Calculated properties

Ru2ThGe2 (space group No. 139) by DFT-PBEsol → C33 260.9 GPa, C44 76.66 GPa, polycrystalline Poisson's ratio ν (Hill average) 0.305, longitudinal wave speed cL in a polycrystal 5.001 km s⁻¹, polycrystalline transverse sound velocity 2.651 km s⁻¹, Debye temperature from elastic wave velocities 337.6 K
B2SbAs (space group No. 115) by DFT-PBE → C33 218.2 GPa, C44 116.2 GPa, polycrystalline Poisson's ratio ν (Hill average) 0.148, empirically predicted hardness HV 15.12 GPa, longitudinal wave speed cL in a polycrystal 6.584 km s⁻¹, polycrystalline transverse sound velocity 4.233 km s⁻¹